Calculations on a surface Hf atom (bonded to 6 O, and to O of the adsorbate; 2.0 Å below the adsorbate-free surface's top heavy atom) beside intact adsorbed MoO2Cl2 on hydroxyl-covered m-HfO2(-111) with terminal OH at 2.3/nm², bridging OH at 2.3/nm² and H2O at 2.3/nm² (coverage 0.76 per nm²) with HSE06 ΔSCF on r2SCAN+rVV10 geometries (remark: its lab check passed, but had no case like this; its calibration, in a metal, may not carry over; a bond of the surface opens; less sure for a transition metal in a compound) yield a binding energy Eb of the hafnium 4f7/2 level with respect to the vacuum level of the surface without adsorbates (calibrated to one measured line) of 21.07 eV.
With RPBE at r2SCAN's lattice, we obtain for the complex formed by a N-on-O substitution and a F-on-O substitution in cubic Sc2O3 (charge -1, C1 symmetry, local vibrational mode: the only one, mainly a stretch of Sc-N) (remark: its lab check passed, but had no case like this; may lie within the host's longitudinal optical band) a mode frequency (harmonic) of 729 cm^-1.
Calculations on the reaction Ti(N(CH3)2)3(Cp)* → Ti(N(CH3)2)2(Cp)* + N(CH3)2* on Si/Ti-terminated C54-TiSi2(131) (axes a < b < c) with harmonic transition-state theory on optB88-vdW//rev-vdW-DF2 (remark: the same calculation in rev-vdW-DF2 missed its lab check on barriers) yield a log10 kb (s⁻¹ per site, unit coverages) at 300 °C of -12.7 and a log10 of the reaction probability per gas-surface collision at 300 °C of 0.0.
With optB88-vdW//rev-vdW-DF2, we obtain for the dissociation of adsorbed Si2H6 to adsorbed SiH3SiH2 and H on Rh(211) with 1.7 preadsorbed acetylacetonate ligands per nm² (1.78 nm² cell, acac: acetylacetonate) (remark: the same calculation in rev-vdW-DF2 missed its lab check on clean surfaces' barriers; only an estimate, as no saddle converged) a reverse barrier height, Eb,rev, from products at infinite separation on the surface of 3.69 eV and an energy of the activated complex relative to the reactant in the gas phase of 1.43 eV.